Simulation summary

We ran SevenNet-0 (machine-learned potential) on Sn_Mn[0] in Mn₂Pd₄InSn in #166 (relative to the pure elements, supercell of 32 atoms) and found that its formation energy is 0.04 eV.

We ran TASK on YSc₂N₃(100) surface in #63 (5.7 Å thin film) and found that its calculated smallest direct gap is 2.217 eV.